DFT results

gaseous ZnH(hmds), hmds: bis(trimethylsilyl)amido by PBE0-D3(BJ) → Zn-H distance (centre to ligand) 1.504 Å, Zn-N distance (centre to ligand) 1.823 Å, intrinsic atomic orbital charge on the central Zn 1.18 e, Bader charge on the central Zn 0.89 e
gaseous ZnH(iPr) by PBE0-D3(BJ) → Zn-H distance (centre to ligand) 1.531 Å, Zn-C distance (centre to ligand) 1.952 Å, intrinsic atomic orbital charge on the central Zn 1.07 e, Bader charge on the central Zn 0.76 e
gaseous ZnH(vinyl)⁻, doublet, anion of: hydrido(vinyl)zinc by ωB97X-D3(BJ) (remark: more diffuse functions might bind the anion more; the ion is at best metastable) → Zn-H distance (center to ligand) 1.612 Å, Zn-C distance (center to ligand) 2.010 Å, C-Zn-H angle 132 degrees
the transition state of the gas-phase ligand exchange GeH4 + Zn(C2H5)2 → GeH3CH2CH3 + ZnH(C2H5), singlet path by ωB97X-D3(BJ) → Zn-H distance (forming bond) 1.65 Å, Zn-H Mayer bond order (forming bond) 0.59
gaseous ZnH(OtBu), name: (tert-butoxo)hydridozinc by ωB97X-D3(BJ) → Zn-H distance (center to ligand) 1.517 Å, Zn-O distance 1.777 Å, H-Zn-O angle 176 degrees
gaseous ZnH(SiMe3), name: hydrido(trimethylsilyl)zinc by ωB97X-D3(BJ) → Zn-H distance (center to ligand) 1.565 Å, Zn-Si distance 2.379 Å, H-Zn-Si angle 180 degrees
gaseous ZnH(NEtMe)⁺, doublet, cation of: (ethylmethylamido)hydridozinc by ωB97X-D3(BJ) → Zn-H distance (center to ligand) 1.508 Å, Zn-N distance 1.949 Å, H-Zn-N angle 178 degrees
gaseous ZnHCl, name: chlorohydridozinc by ωB97X-D3(BJ) → Zn-H distance 1.519 Å, Zn-Cl distance 2.102 Å, Cl-Zn-H angle 180 degrees
exchange reaction Zn(C2H5)2(g) + BH3(g) → ZnH(C2H5)(g) + BH2CH2CH3(g) by ωB97X-D3(BJ) → Zn-H distance (new bond in the first product) 1.54 Å, Zn-H Mayer bond order (new bond in the first product) 0.94, Hirshfeld charge on the Zn in the first product 0.41 e, B-C distance (new bond in the second product) 1.56 Å, B-C Mayer bond order (new bond in the second product) 1.10, Hirshfeld charge on the B in the second product 0.17 e
gaseous ZnH(NMe2), name: (dimethylamido)hydridozinc by ωB97X-D3(BJ) → Zn-H distance (center to ligand) 1.521 Å, Zn-N distance 1.813 Å, H-Zn-N angle 180 degrees
gaseous ZnH(NH2)⁻, doublet, anion of: amidohydridozinc by ωB97X-D3(BJ) (remark: more diffuse functions might bind the anion more; the ion is at best metastable) → Zn-H distance (center to ligand) 1.608 Å, Zn-N distance 1.909 Å, H-Zn-N angle 134 degrees
gaseous ZnH(SMe)⁻, doublet, anion of: hydrido(methanethiolato)zinc by ωB97X-D3(BJ) → Zn-H distance (center to ligand) 1.628 Å, Zn-S distance 2.299 Å, H-Zn-S angle 121 degrees
transition state of the gas-phase ligand exchange WH2Cp2 + Zn(C2H5)2 → WH(C2H5)Cp2 + ZnH(C2H5), singlet pathway by ωB97X-D3(BJ) → Zn-H distance (forming bond) 1.85 Å, Zn-H Mayer bond order (forming bond) 0.32
gaseous ZnH(CF3) by PBE0-D3(BJ) → Zn-H distance (centre to ligand) 1.513 Å, Zn-C distance (centre to ligand) 1.983 Å, intrinsic atomic orbital charge on the central Zn 1.09 e, Bader charge on the central Zn 0.83 e
reactant complex of the gas-phase ligand exchange SiH3N(CH3)2 + Zn(C2H5)2 → SiH2(CH2CH3)(N(CH3)2) + ZnH(C2H5), total electron spin 0 by ωB97X-D3(BJ) → Zn-H distance (bond that the reaction forms) 3.29 Å, Zn-H Mayer bond order (bond that the reaction forms) 0.00